Calculated properties

Crystal; Space group; Theory; Atomic volume [A^3/atom]
Hg7Cd24MoTe32; P-42m, #111; r2SCAN+rVV10; 34.5